orthorhombic Ni3CuAl2(100) slab in Cmmm, film thickness 6.9 Å / r²SCAN / ⟨dNN⟩: 2.435 angstrom / geometric slab thickness excluding atomic radii: 5.233 angstrom / shortest nearest-neighbor distance: 2.390 angstrom
tetragonal TaPdZn2(110) slab in P4/mmm, film thickness 8.1 Å / r²SCAN+SOC / N(E) within ~0.2 eV of EF: 0.584 states/eV per atom